Crystal  Symmetry  System  Functional  Result
Sc$_2$SbSe(11-20) slab  P-6m2  9.8 Å film  DFT-r2SCAN  mean distance to the nearest neighbour 2.751 Å; distance between the film's outermost nuclei 8.565 Å; shortest distance between two atoms 2.665 Å
UPd5Al2  I4/mmm  -  optB86b-vdW  density of states within about 0.4 eV of the Fermi level 0.905 states/eV per atom; spin polarisation near the Fermi level 72.67 %; largest spin moment on one atom 2.046 μB